Calculated properties

DFT (r2SCAN) gives Sc2GeS (R-3m) a modulus of elasticity in shear of 52 GPa and a modulus of elasticity of 129 GPa.
DFT (r2SCAN) predicts that the (102) surface of LiCaSb (Pnma) has a surface formation energy of 0.73 J m⁻².